We ran binary-encounter-Bethe (BEB) theory on Hartree-Fock orbitals with an ωB97M-V threshold on gaseous TaH2F (name: fluorodihydridotantalum) (remark: not checked against measurements; Hartree-Fock's electronic state may differ from DFT's) and found that its total ionization cross section at an incident electron energy of 10 eV is 0.362 Å², its total ionization cross section at an incident electron energy of 12 eV is 0.779 Å², its total ionization cross section at an incident electron energy of 15 eV is 1.82 Å², its total ionization cross section at an incident electron energy of 20 eV is 3.35 Å², its total ionization cross section at an incident electron energy of 30 eV is 5.36 Å² and its total ionization cross section at an incident electron energy of 50 eV is 6.69 Å². We ran binary-encounter-Bethe (BEB) theory on Hartree-Fock orbitals with an ωB97M-V threshold on gaseous Ge(OH)(OiPr) (name: hydroxo(isopropoxo)germanium) (remark: not checked against measurements) and found that its total ionization cross section at an incident electron energy of 10 eV is 0.0365 Å², its total ionization cross section at an incident electron energy of 12 eV is 0.353 Å², its total ionization cross section at an incident electron energy of 15 eV is 1.36 Å², its total ionization cross section at an incident electron energy of 20 eV is 4.22 Å², its total ionization cross section at an incident electron energy of 30 eV is 8.76 Å² and its total ionization cross section at an incident electron energy of 50 eV is 12.8 Å². When gaseous SiF(OMe)2 (name: fluorodimethoxosilicon) is calculated with binary-encounter-Bethe (BEB) theory on Hartree-Fock orbitals with an ωB97M-V threshold (remark: not checked against measurements), the total ionization cross section at an incident electron energy of 10 eV is 0.174 Å², the total ionization cross section at an incident electron energy of 12 eV is 0.373 Å², the total ionization cross section at an incident electron energy of 15 eV is 0.984 Å², the total ionization cross section at an incident electron energy of 20 eV is 2.79 Å², the total ionization cross section at an incident electron energy of 30 eV is 6.46 Å² and the total ionization cross section at an incident electron energy of 50 eV is 10.1 Å². We ran binary-encounter-Bethe (BEB) theory on Hartree-Fock orbitals with an ωB97M-V threshold on gaseous SiMe3(dmae) (name: (2-dimethylaminoethoxy)trimethylsilane) (remark: not checked against measurements) and found that its total ionization cross section at an incident electron energy of 10 eV is 0.266 Å², its total ionization cross section at an incident electron energy of 12 eV is 0.761 Å², its total ionization cross section at an incident electron energy of 15 eV is 2.47 Å², its total ionization cross section at an incident electron energy of 20 eV is 7.98 Å², its total ionization cross section at an incident electron energy of 30 eV is 16.5 Å² and its total ionization cross section at an incident electron energy of 50 eV is 23.8 Å². When gaseous SbH(NHMe)2 (name: hydridobis(methylamido)antimony) is calculated with binary-encounter-Bethe (BEB) theory on Hartree-Fock orbitals with an ωB97M-V threshold (remark: not checked against measurements), the total ionization cross section at an incident electron energy of 10 eV is 0.800 Å², the total ionization cross section at an incident electron energy of 12 eV is 1.83 Å², the total ionization cross section at an incident electron energy of 15 eV is 3.55 Å², the total ionization cross section at an incident electron energy of 20 eV is 6.92 Å², the total ionization cross section at an incident electron energy of 30 eV is 11.7 Å² and the total ionization cross section at an incident electron energy of 50 eV is 15.3 Å². We ran binary-encounter-Bethe (BEB) theory on Hartree-Fock orbitals with an ωB97M-V threshold on gaseous SeCl2 (name: selenium dichloride) (remark: not checked against measurements) and found that its total ionization cross section at an incident electron energy of 10 eV is 0.128 Å², its total ionization cross section at an incident electron energy of 12 eV is 0.529 Å², its total ionization cross section at an incident electron energy of 15 eV is 1.57 Å², its total ionization cross section at an incident electron energy of 20 eV is 4.12 Å², its total ionization cross section at an incident electron energy of 30 eV is 7.30 Å² and its total ionization cross section at an incident electron energy of 50 eV is 9.72 Å². We ran binary-encounter-Bethe (BEB) theory on Hartree-Fock orbitals with an ωB97M-V threshold on gaseous SiCl3(NMe2) (name: trichloro(dimethylamino)silane) (remark: not checked against measurements) and found that its total ionization cross section at an incident electron energy of 10 eV is 0.111 Å², its total ionization cross section at an incident electron energy of 12 eV is 0.398 Å², its total ionization cross section at an incident electron energy of 15 eV is 1.78 Å², its total ionization cross section at an incident electron energy of 20 eV is 5.99 Å², its total ionization cross section at an incident electron energy of 30 eV is 12.2 Å² and its total ionization cross section at an incident electron energy of 50 eV is 17.5 Å². We ran binary-encounter-Bethe (BEB) theory on Hartree-Fock orbitals with an ωB97M-V threshold on gaseous RhMeCl2 (name: dichloro(methyl)rhodium) (remark: not checked against measurements; Hartree-Fock's electronic state may differ from DFT's; a ground state's spin is unsure) and found that its total ionization cross section at an incident electron energy of 10 eV is 0.0134 Å², its total ionization cross section at an incident electron energy of 12 eV is 0.194 Å², its total ionization cross section at an incident electron energy of 15 eV is 1.68 Å², its total ionization cross section at an incident electron energy of 20 eV is 4.65 Å², its total ionization cross section at an incident electron energy of 30 eV is 8.89 Å² and its total ionization cross section at an incident electron energy of 50 eV is 12.5 Å². When gaseous AuMe(NH3) (name: ammine(methyl)gold) is calculated with binary-encounter-Bethe (BEB) theory on Hartree-Fock orbitals with an ωB97M-V threshold (remark: not checked against measurements; Hartree-Fock's electronic state may differ from DFT's), the total ionization cross section at an incident electron energy of 10 eV is 0.356 Å², the total ionization cross section at an incident electron energy of 12 eV is 0.976 Å², the total ionization cross section at an incident electron energy of 15 eV is 2.59 Å², the total ionization cross section at an incident electron energy of 20 eV is 5.29 Å², the total ionization cross section at an incident electron energy of 30 eV is 9.11 Å² and the total ionization cross section at an incident electron energy of 50 eV is 12.2 Å². We ran binary-encounter-Bethe (BEB) theory on Hartree-Fock orbitals with an ωB97M-V threshold on gaseous Zr(OMe)4(OH2) (name: aquatetramethoxozirconium) (remark: not checked against measurements; Hartree-Fock's electronic state may differ from DFT's) and found that its total ionization cross section at an incident electron energy of 10 eV is 0.0828 Å², its total ionization cross section at an incident electron energy of 12 eV is 0.586 Å², its total ionization cross section at an incident electron energy of 15 eV is 2.36 Å², its total ionization cross section at an incident electron energy of 20 eV is 6.66 Å², its total ionization cross section at an incident electron energy of 30 eV is 14.1 Å² and its total ionization cross section at an incident electron energy of 50 eV is 21.0 Å². We ran binary-encounter-Bethe (BEB) theory on Hartree-Fock orbitals with an ωB97M-V threshold on gaseous RuO2I2 (name: diiododioxoruthenium) (remark: not checked against measurements; its ionization threshold is unsure; Hartree-Fock's electronic state may differ from DFT's) and found that its total ionization cross section at an incident electron energy of 10 eV is 0.0949 Å², its total ionization cross section at an incident electron energy of 12 eV is 0.965 Å², its total ionization cross section at an incident electron energy of 15 eV is 3.11 Å², its total ionization cross section at an incident electron energy of 20 eV is 6.63 Å², its total ionization cross section at an incident electron energy of 30 eV is 11.3 Å² and its total ionization cross section at an incident electron energy of 50 eV is 14.9 Å². When gaseous Ga(SiH3)3 (name: tris(silyl)gallium) is calculated with binary-encounter-Bethe (BEB) theory on Hartree-Fock orbitals with an ωB97M-V threshold (remark: not checked against measurements), the total ionization cross section at an incident electron energy of 10 eV is 0.437 Å², the total ionization cross section at an incident electron energy of 12 eV is 1.36 Å², the total ionization cross section at an incident electron energy of 15 eV is 3.65 Å², the total ionization cross section at an incident electron energy of 20 eV is 7.92 Å², the total ionization cross section at an incident electron energy of 30 eV is 13.4 Å² and the total ionization cross section at an incident electron energy of 50 eV is 16.6 Å². When gaseous Fe(O2CH)2 (name: bis(formato)iron) is calculated with binary-encounter-Bethe (BEB) theory on Hartree-Fock orbitals with an ωB97M-V threshold (remark: not checked against measurements; Hartree-Fock's electronic state may differ from DFT's), the total ionization cross section at an incident electron energy of 10 eV is 0.0121 Å², the total ionization cross section at an incident electron energy of 12 eV is 0.0618 Å², the total ionization cross section at an incident electron energy of 15 eV is 0.554 Å², the total ionization cross section at an incident electron energy of 20 eV is 2.17 Å², the total ionization cross section at an incident electron energy of 30 eV is 5.58 Å² and the total ionization cross section at an incident electron energy of 50 eV is 9.18 Å². We ran binary-encounter-Bethe (BEB) theory on Hartree-Fock orbitals with an ωB97M-V threshold on gaseous RhH(CO)4 (name: tetracarbonylhydridorhodium) (remark: not checked against measurements; Hartree-Fock's electronic state may differ from DFT's) and found that its total ionization cross section at an incident electron energy of 10 eV is 0.258 Å², its total ionization cross section at an incident electron energy of 12 eV is 0.728 Å², its total ionization cross section at an incident electron energy of 15 eV is 1.74 Å², its total ionization cross section at an incident electron energy of 20 eV is 3.83 Å², its total ionization cross section at an incident electron energy of 30 eV is 8.65 Å² and its total ionization cross section at an incident electron energy of 50 eV is 13.3 Å². When gaseous TaH2Cl2 (name: dichlorodihydridotantalum) is calculated with binary-encounter-Bethe (BEB) theory on Hartree-Fock orbitals with an ωB97M-V threshold (remark: not checked against measurements; Hartree-Fock's electronic state may differ from DFT's), the total ionization cross section at an incident electron energy of 10 eV is 0.195 Å², the total ionization cross section at an incident electron energy of 12 eV is 0.382 Å², the total ionization cross section at an incident electron energy of 15 eV is 1.45 Å², the total ionization cross section at an incident electron energy of 20 eV is 4.43 Å², the total ionization cross section at an incident electron energy of 30 eV is 8.10 Å² and the total ionization cross section at an incident electron energy of 50 eV is 10.8 Å². When gaseous (SiMe2O)3 (name: hexamethylcyclotrisiloxane) is calculated with binary-encounter-Bethe (BEB) theory on Hartree-Fock orbitals with an ωB97M-V threshold (remark: not checked against measurements), the total ionization cross section at an incident electron energy of 10 eV is 0.0357 Å², the total ionization cross section at an incident electron energy of 12 eV is 0.355 Å², the total ionization cross section at an incident electron energy of 15 eV is 1.79 Å², the total ionization cross section at an incident electron energy of 20 eV is 8.09 Å², the total ionization cross section at an incident electron energy of 30 eV is 17.7 Å² and the total ionization cross section at an incident electron energy of 50 eV is 26.2 Å². When gaseous AlMe3(NH3) (name: amminetrimethylaluminium) is calculated with binary-encounter-Bethe (BEB) theory on Hartree-Fock orbitals with an ωB97M-V threshold (remark: not checked against measurements), the total ionization cross section at an incident electron energy of 10 eV is 0.386 Å², the total ionization cross section at an incident electron energy of 12 eV is 1.15 Å², the total ionization cross section at an incident electron energy of 15 eV is 2.92 Å², the total ionization cross section at an incident electron energy of 20 eV is 6.60 Å², the total ionization cross section at an incident electron energy of 30 eV is 11.6 Å² and the total ionization cross section at an incident electron energy of 50 eV is 15.4 Å². We ran binary-encounter-Bethe (BEB) theory on Hartree-Fock orbitals with an ωB97M-V threshold on gaseous TeCl(OEt) (name: chloro(ethoxo)tellurium) (remark: not checked against measurements) and found that its total ionization cross section at an incident electron energy of 10 eV is 0.429 Å², its total ionization cross section at an incident electron energy of 12 eV is 0.966 Å², its total ionization cross section at an incident electron energy of 15 eV is 2.42 Å², its total ionization cross section at an incident electron energy of 20 eV is 5.58 Å², its total ionization cross section at an incident electron energy of 30 eV is 10.0 Å² and its total ionization cross section at an incident electron energy of 50 eV is 13.6 Å². When gaseous MoBr(CO)4 (name: bromotetracarbonylmolybdenum) is calculated with binary-encounter-Bethe (BEB) theory on Hartree-Fock orbitals with an ωB97M-V threshold (remark: not checked against measurements; Hartree-Fock's electronic state may differ from DFT's), the total ionization cross section at an incident electron energy of 10 eV is 0.234 Å², the total ionization cross section at an incident electron energy of 12 eV is 1.11 Å², the total ionization cross section at an incident electron energy of 15 eV is 3.00 Å², the total ionization cross section at an incident electron energy of 20 eV is 5.99 Å², the total ionization cross section at an incident electron energy of 30 eV is 11.6 Å² and the total ionization cross section at an incident electron energy of 50 eV is 16.6 Å². When gaseous HNMe2 (name: dimethylamine) is calculated with binary-encounter-Bethe (BEB) theory on Hartree-Fock orbitals with an ωB97M-V threshold (remark: not checked against measurements), the total ionization cross section at an incident electron energy of 10 eV is 0.152 Å², the total ionization cross section at an incident electron energy of 12 eV is 0.445 Å², the total ionization cross section at an incident electron energy of 15 eV is 0.984 Å², the total ionization cross section at an incident electron energy of 20 eV is 2.65 Å², the total ionization cross section at an incident electron energy of 30 eV is 5.33 Å² and the total ionization cross section at an incident electron energy of 50 eV is 7.67 Å². We ran binary-encounter-Bethe (BEB) theory on Hartree-Fock orbitals with an ωB97M-V threshold on gaseous AlMe3(OH2) (name: aquatrimethylaluminium) (remark: not checked against measurements) and found that its total ionization cross section at an incident electron energy of 10 eV is 0.154 Å², its total ionization cross section at an incident electron energy of 12 eV is 0.774 Å², its total ionization cross section at an incident electron energy of 15 eV is 2.27 Å², its total ionization cross section at an incident electron energy of 20 eV is 5.72 Å², its total ionization cross section at an incident electron energy of 30 eV is 10.5 Å² and its total ionization cross section at an incident electron energy of 50 eV is 14.1 Å². When gaseous NiH2 (name: nickel dihydride) is calculated with binary-encounter-Bethe (BEB) theory on Hartree-Fock orbitals with an ωB97M-V threshold (remark: not checked against measurements; its ionization threshold is unsure; Hartree-Fock's electronic state may differ from DFT's; a ground state's spin is unsure), the total ionization cross section at an incident electron energy of 10 eV is 0.00517 Å², the total ionization cross section at an incident electron energy of 12 eV is 0.250 Å², the total ionization cross section at an incident electron energy of 15 eV is 0.919 Å², the total ionization cross section at an incident electron energy of 20 eV is 1.86 Å², the total ionization cross section at an incident electron energy of 30 eV is 3.10 Å² and the total ionization cross section at an incident electron energy of 50 eV is 3.98 Å². When gaseous AlMe2(vinyl) (name: dimethyl(vinyl)aluminium) is calculated with binary-encounter-Bethe (BEB) theory on Hartree-Fock orbitals with an ωB97M-V threshold (remark: not checked against measurements), the total ionization cross section at an incident electron energy of 10 eV is 0.0338 Å², the total ionization cross section at an incident electron energy of 12 eV is 0.657 Å², the total ionization cross section at an incident electron energy of 15 eV is 2.07 Å², the total ionization cross section at an incident electron energy of 20 eV is 5.42 Å², the total ionization cross section at an incident electron energy of 30 eV is 9.96 Å² and the total ionization cross section at an incident electron energy of 50 eV is 13.4 Å². When gaseous SbCl2(SMe) (name: dichloro(methanethiolato)antimony) is calculated with binary-encounter-Bethe (BEB) theory on Hartree-Fock orbitals with an ωB97M-V threshold (remark: not checked against measurements), the total ionization cross section at an incident electron energy of 10 eV is 0.216 Å², the total ionization cross section at an incident electron energy of 12 eV is 1.04 Å², the total ionization cross section at an incident electron energy of 15 eV is 3.19 Å², the total ionization cross section at an incident electron energy of 20 eV is 7.32 Å², the total ionization cross section at an incident electron energy of 30 eV is 12.6 Å² and the total ionization cross section at an incident electron energy of 50 eV is 16.5 Å².